DFT results

When the O24 Pb8 Ti3 Zr5(010) surface (#6) is calculated with r²SCAN, the surface energy σ is 0.81 J m-2.

We ran LDA on the Hf4 N5(130) surface (#87) and found that its surface energy σ is 1.56 J m-2.

When the Hg1 Ir2 Tb2(001) surface (#15) is calculated with r²SCAN, the surface energy σ is 1.36 J m-2.

We ran r2SCAN+rVV10 on the (011) surface of cadmium orthoborate (Cd₃(BO₃)₂) (#2) and found that its surface energy σ is 0.79 J m-2.

We ran r2SCAN+rVV10 on the Al1 Cu2 In1 S4(100) surface (#82) and found that its surface energy σ is 1.23 J m-2.

When the Mg5 Nd1 Ni1(001) surface (#63) (no spin) is calculated with PBEsol, the surface energy σ is 0.93 J m-2.

We ran r2SCAN+rVV10 on the Nb1 Te4 Tl3(100) surface (#217) and found that its surface energy σ is 0.27 J m-2.

We ran r²SCAN on the (013) surface of Hf3TiN2 (Amm2) and found that its surface energy σ is 2.18 J m-2.